{"formula": "4H-SiC", "case": "Si-site vanadium paired with Si-site Be, 4H polytype, charge -2, spin 1/2, on the hexagonal site of Si and the quasi-cubic site of Si, about Cs symmetry, nucleus: C with 3 Si at 1.86 to 1.87 Å and 1 V at 2.09 Å, 2.09 Å from the atom with the most spin", "xc": "DD-PBE0 on HSE06 geometries", "A_iso(¹³C) [MHz]": -18.6, "dipolar ¹³C hyperfine coupling constant T (A∥ = a_iso + 2T) [MHz]": -0.95, "integrated spin magnetization in the atom's Voronoi volume [electrons]": 0.004}